First-principles data

We ran r²SCAN+rVV10 on hexagonal Pt$_{2}$B (10$\bar{1}$0) grown on cubic BeS (110) (remark: this method failed a lab check: work of separation) and found that its ideal work of separation is 1.09 J/m2.
When cubic KBr (100) grown on cubic Li$_{2}$AgSb (100) is calculated with r²SCAN+rVV10, the ideal work of separation is 0.496 J/m2, the shortest nearest-neighbor distance across the interface is 2.70 angstrom and the dipole potential step across the interface is -1.50 eV.
We ran r²SCAN+rVV10 with HSE06 band edges on the tetragonal BiOCl (001)/PuBr3-type DyCl$_{3}$ (001) heterojunction (remark: 4f levels left out) and found that its VBM of BiOCl relative to DyCl$_{3}$ is 0.511 eV and its CBM of BiOCl relative to DyCl$_{3}$ is -0.911 eV.
We ran r²SCAN+rVV10 on ReO3-type ScF$_{3}$ (110) grown on cubic ZnSe (110) and found that its ideal work of separation is 0.815 J/m2, its shortest nearest-neighbor distance across the interface is 2.03 angstrom and its dipole potential step across the interface is 1.37 eV.
When In0.375Ga0.625As/In0.875Al0.0625Ga0.0625P on In0.375Al0.625As(001) is calculated with HSE06 + spin-orbit coupling, the CBM of In$_{0.875}$Al$_{0.0625}$Ga$_{0.0625}$P relative to In$_{0.375}$Ga$_{0.625}$As is 0.349 eV, the VBM of In$_{0.375}$Ga$_{0.625}$As relative to In$_{0.875}$Al$_{0.0625}$Ga$_{0.0625}$P is 0.479 eV, the computed band gap E$_{g}$ of In$_{0.375}$Ga$_{0.625}$As is 0.726 eV and the computed band gap E$_{g}$ of In$_{0.875}$Al$_{0.0625}$Ga$_{0.0625}$P is 1.55 eV.
We ran r²SCAN+rVV10 on ζ-Fe2N-type W$_{2}$C (101) grown on B3 AlSb (110) (remark: this method failed a lab check: work of separation) and found that its ideal work of separation is 2.36 J/m2.
When GaP (001) covered by CoSi$_{2}$ is calculated with r²SCAN with HSE06 band edges (remark: this method failed a lab check: a barrier's change between two contacts on one III–V crystal; this method failed a lab check: a barrier's change between two nitrides or other such compounds on Si or Ge), the electron injection barrier is 1.32 eV and the hole injection barrier is 0.917 eV.
We ran r²SCAN+rVV10 with HSE06 band edges on Fm-3m NaCl(100) on R-3m Sr3V2O8(0001) and found that its VBM of NaCl relative to Sr$_{3}$V$_{2}$O$_{8}$ is -0.499 eV and its CBM of NaCl relative to Sr$_{3}$V$_{2}$O$_{8}$ is 0.954 eV.
We ran r²SCAN+rVV10 on CsCl-type HoRh (111) grown on tetragonal SnF$_{4}$ (001) (remark: this method failed a lab check: work of separation) and found that its ideal work of separation is 4.56 J/m2.
When tetragonal V$_{3}$B$_{2}$ (100) grown on tetragonal GeO$_{2}$ (100), coincidence cell 2 is calculated with r²SCAN+rVV10 (remark: this method failed a lab check: work of separation), the ideal work of separation is 3.60 J/m2.
When Co8N in Fm-3m is calculated with r2SCAN, the V/N is 10.2 Å^3/atom.
When Fm-3m Al(110) on I41/amd HfSiO4(101), fit 2 is calculated with r²SCAN+rVV10 with HSE06 band edges (remark: this method failed a lab check: a barrier's change between two metals on one substrate), the electron injection barrier is 2.47 eV and the hole injection barrier is 4.82 eV.
When Cu$_{2}$Mg$_{11}$S$_{12}$ in No. 166 is calculated with r2SCAN, the r2SCAN electronic dielectric constant is 5.28.
We ran HSE06 with r²SCAN's spin-orbit shift on Bi2Se3 on Sb2Te3 (remark: unreliable, as it has next to no gap) and found that its computed band gap E$_{g}$ of Sb$_{2}$Te$_{3}$ is 0.718 eV and its computed band gap E$_{g}$ of Bi$_{2}$Se$_{3}$ is 0.915 eV.
When TiAl(101) on AlF3(01−12) (rhombohedral trifluoride structure) is calculated with r²SCAN+rVV10 (remark: this method failed a lab check: a work of adhesion's change between two substrates), the ideal work of separation is 0.850 J/m2, the metal–substrate work of adhesion W$_{a}$ (not exceeding 2σ_metal) is 0.848 J/m2 and the wetting angle is 126 °.
We ran r2SCAN on Ca(BF$_{4}$)$_{2}$ (calcium tetrafluoroborate) in No. 126 and found that its net magnetic moment μ is 0.00 μB per atom.